YHf2B6 in R-3m
functional: DFT-PBE
remark: doubtful: it includes the strain energy of another functional's geometry
excess enthalpy over a mechanical mixture of P6/mmm YB2 and P6/mmm HfB2: 18.82 meV per atom